Computed values

Formula & Symmetry & Theory & Result \\
\hline
Al2 Au3 Zn2 & C2/m & DFT-r2SCAN & field gradient Vzz (Zn) 3.79 ×10²¹ V/m²; field gradient's asymmetry (Zn) 0.62; quadrupole coupling size (Zn) 11.2 MHz; highest NQR line (Zn) 3.15 MHz; field gradient Vzz (Al) -1.20 ×10²¹ V/m²; field gradient's asymmetry (Al) 0.52 \\
Ge2 Hf1 O8 Ti1 & I-4m2 & DFT-r2SCAN & field gradient Vzz (Hf) 33.5 ×10²¹ V/m²; field gradient's asymmetry (Hf) 0.00; quadrupole coupling size (Hf) 2727 MHz; highest NQR line (Hf) 584 MHz; field gradient Vzz (Ti) 4.59 ×10²¹ V/m²; field gradient's asymmetry (Ti) 0.00 \\
C2H8Cl3MnN & P2_1/c & r2SCAN+rVV10 & field gradient Vzz (N) 1.51 ×10²¹ V/m²; field gradient's asymmetry (N) 0.94; quadrupole coupling size (N) 0.744 MHz; highest NQR line (N) 0.734 MHz; field gradient Vzz (Mn) 1.60 ×10²¹ V/m²; field gradient's asymmetry (Mn) 0.89 \\
BaMgPdGa & R3m & DFT-r2SCAN & field gradient Vzz (Ga) 9.54 ×10²¹ V/m²; field gradient's asymmetry (Ga) 0.00; quadrupole coupling size (Ga) 39.4 MHz; highest NQR line (Ga) 19.7 MHz \\
Al1 Au6 Zr1 & C2/m & DFT-r2SCAN & field gradient Vzz (Zr) 2.91 ×10²¹ V/m²; field gradient's asymmetry (Zr) 0.62; quadrupole coupling size (Zr) 12.4 MHz; highest NQR line (Zr) 3.49 MHz; field gradient Vzz (Al) -1.40 ×10²¹ V/m²; field gradient's asymmetry (Al) 0.52 \\
chalcopyrite silver gallium telluride & - & r2SCAN+rVV10 & field gradient Vzz (Ag) 2.61 ×10²¹ V/m²; field gradient's asymmetry (Ag) 0.00; field gradient Vzz (Ga) -0.05 ×10²¹ V/m²; field gradient's asymmetry (Ga) 0.00; quadrupole coupling size (Ga) 0.209 MHz; highest NQR line (Ga) 0.104 MHz \\
Cr1 Mg2 N4 Zn1 & I-42m & DFT-r2SCAN & field gradient Vzz (N) 1.88 ×10²¹ V/m²; field gradient's asymmetry (N) 0.92; quadrupole coupling size (N) 0.930 MHz; highest NQR line (N) 0.912 MHz \\
Ba2 H1 O6 Pu1 & P1 & r2SCAN+U & field gradient Vzz (H) 4.06 ×10²¹ V/m²; field gradient's asymmetry (H) 0.00; quadrupole coupling size (H) 0.281 MHz; highest NQR line (H) 0.211 MHz \\
I6 La1 Na3 & C2 & r2SCAN+rVV10 & field gradient Vzz (La) -0.92 ×10²¹ V/m²; field gradient's asymmetry (La) 0.43; quadrupole coupling size (La) 4.58 MHz; highest NQR line (La) 0.962 MHz \\
C5H5CoN5O3 & P-1 & r2SCAN+rVV10 & field gradient Vzz (Co) -12.9 ×10²¹ V/m²; field gradient's asymmetry (Co) 0.25; quadrupole coupling size (Co) 131 MHz; highest NQR line (Co) 27.8 MHz \\
CsTlGeO2Se & P-1 & r2SCAN+rVV10 & field gradient Vzz (Cs) 2.36 ×10²¹ V/m²; field gradient's asymmetry (Cs) 0.35; quadrupole coupling size (Cs) 0.196 MHz; highest NQR line (Cs) 0.041 MHz; field gradient Vzz (Tl) -15.3 ×10²¹ V/m²; field gradient's asymmetry (Tl) 0.84 \\
CrMn2SbN & P4/mmm & DFT-r2SCAN & field gradient Vzz (Cr) -3.06 ×10²¹ V/m²; field gradient's asymmetry (Cr) 0.00; quadrupole coupling size (Cr) 11.1 MHz; highest NQR line (Cr) 5.54 MHz; field gradient Vzz (Mn) -8.05 ×10²¹ V/m²; field gradient's asymmetry (Mn) 0.21 \\
Cu1 K1 Se2 Te1 Ti1 & Cmcm & r2SCAN+rVV10 & field gradient Vzz (K) -1.03 ×10²¹ V/m²; field gradient's asymmetry (K) 0.32; quadrupole coupling size (K) 1.50 MHz; highest NQR line (K) 0.763 MHz; field gradient Vzz (Cu) -1.56 ×10²¹ V/m²; field gradient's asymmetry (Cu) 0.90 \\
C18H10F4I2OS & P-1 & r2SCAN+rVV10 & field gradient Vzz (O) 16.5 ×10²¹ V/m²; field gradient's asymmetry (O) 0.30; quadrupole coupling size (O) 10.2 MHz; highest NQR line (O) 3.02 MHz; field gradient Vzz (S) -19.3 ×10²¹ V/m²; field gradient's asymmetry (S) 0.28 \\
Cs1 P1 S4 Sn1 & Pnma & r2SCAN+rVV10 & field gradient Vzz (P) -1.47 ×10²¹ V/m²; field gradient's asymmetry (P) 0.90 \\
TiVC2 & R-3m & DFT-r2SCAN & field gradient Vzz (Ti) 0.90 ×10²¹ V/m²; field gradient's asymmetry (Ti) 0.00; quadrupole coupling size (Ti) 5.38 MHz; highest NQR line (Ti) 1.15 MHz; field gradient Vzz (V) -1.38 ×10²¹ V/m²; field gradient's asymmetry (V) 0.00 \\
B3 Nb1 Ti1 & Cmcm & DFT-r2SCAN & field gradient Vzz (Ti) 1.89 ×10²¹ V/m²; field gradient's asymmetry (Ti) 0.71; quadrupole coupling size (Ti) 11.3 MHz; highest NQR line (Ti) 2.28 MHz; field gradient Vzz (Nb) -4.20 ×10²¹ V/m²; field gradient's asymmetry (Nb) 0.21 \\
F6 Fe3 O6 Sb4 & R3m & r2SCAN+U & field gradient Vzz (Fe) 21.4 ×10²¹ V/m²; field gradient's asymmetry (Fe) 0.11; field gradient Vzz (F) 7.18 ×10²¹ V/m²; field gradient's asymmetry (F) 0.00 \\
Cl1 F2 Na1 Pb1 & Cmcm & DFT-r2SCAN & field gradient Vzz (Na) 1.21 ×10²¹ V/m²; field gradient's asymmetry (Na) 0.17; quadrupole coupling size (Na) 3.05 MHz; highest NQR line (Na) 1.53 MHz; field gradient Vzz (Pb) -7.87 ×10²¹ V/m²; field gradient's asymmetry (Pb) 0.10 \\
Y7Sn3C2 & I4/mmm & DFT-r2SCAN & field gradient Vzz (C) 0.50 ×10²¹ V/m²; field gradient's asymmetry (C) 0.00 \\
Al1 Cu3 Pd4 & I4/mmm & DFT-r2SCAN & field gradient Vzz (Pd) 2.57 ×10²¹ V/m²; field gradient's asymmetry (Pd) 0.72; quadrupole coupling size (Pd) 41.1 MHz; highest NQR line (Pd) 11.4 MHz; field gradient Vzz (Al) 0.04 ×10²¹ V/m²; field gradient's asymmetry (Al) 0.00 \\
Au1 Ca2 Pd3 Sb4 & P-4m2 & DFT-r2SCAN & field gradient Vzz (Ca) 0.64 ×10²¹ V/m²; field gradient's asymmetry (Ca) 0.45; quadrupole coupling size (Ca) 0.630 MHz; highest NQR line (Ca) 0.132 MHz \\
B1 Ba1 F1 O3 Zn1 & P-6 & DFT-r2SCAN & field gradient Vzz (Ba) -16.6 ×10²¹ V/m²; field gradient's asymmetry (Ba) 0.00; quadrupole coupling size (Ba) 94.7 MHz; highest NQR line (Ba) 47.3 MHz; field gradient Vzz (Zn) 7.17 ×10²¹ V/m²; field gradient's asymmetry (Zn) 0.00 \\
Au1 Hf4 Ni1 P2 & Pm & DFT-r2SCAN & field gradient Vzz (Ni) -3.31 ×10²¹ V/m²; field gradient's asymmetry (Ni) 0.04; quadrupole coupling size (Ni) 13.0 MHz; highest NQR line (Ni) 6.48 MHz \\